According to r²SCAN+rVV10, one Cs atom on free-standing monolayer 1T-PtSe2 with one Pt vacancy (where it lands from above) has a Bader charge on the Cs atom of 0.87 e, a Hirshfeld spin moment of Cs of 0.01 Bohr magnetons, a M$_{tot}$ of 1 Bohr magnetons and a shortest Cs–Se distance d$_{min}$ of 3.43 Å.